Simulation summary

Calculations on Sr(C5Me5)2 adsorbed on α-cristobalite SiO2(101) with 4.9 single silanols per nm² (not dissociated, surface concentration 0.61E14 cm-2) with RPBE-D3//r2SCAN+rVV10 (remark: the same calculation in r2SCAN+rVV10 missed its lab check; at best metastable, as a reacted form is lower in r2SCAN+rVV10) yield an adsorption energy (negative if bound) of -1.10 eV.